Simulation summary

- monoclinic LaAg2F6 (C2/m): DFT-r2SCAN μ0M 0.075 T, degree of spin polarisation at the Fermi energy -100 %
- Rb2MnU2Se6 (C2/m): r²SCAN+rVV10 μ0M 0.30 T, degree of spin polarisation at the Fermi energy 100 %
- rhombohedral Cs2Mn3ScF12 (R-3m): r²SCAN+U μ0M 0.53 T
- orthorhombic Sr3CaMn2Ti2O12 (Cmm2): r²SCAN+U μ0M 0.15 T
- LaCoB5O10 (P21/c): r²SCAN+U μ0M 0.22 T
- cubic GaMo4S8: DFT-r2SCAN μ0M 0.050 T
- Na3CdF6 (R-3): DFT-r2SCAN μ0M 0.080 T, degree of spin polarisation at the Fermi energy -100 %
- monoclinic CsCuIrBr6 (C2): r²SCAN+rVV10 μ0M 0.039 T
- monoclinic SrPuO2(TeO3)2 (C2/m): r²SCAN+rVV10 μ0M 0.12 T
- YMgSi (Pnma): DFT-r2SCAN μ0M 0.086 T, degree of spin polarisation at the Fermi energy 15 %
- CeTeSe (Immm): r²SCAN+rVV10 μ0M 0.10 T, degree of spin polarisation at the Fermi energy 94 %
- tetragonal RhPd3 (I4/mmm): DFT-r2SCAN μ0M 0.51 T, degree of spin polarisation at the Fermi energy -44 %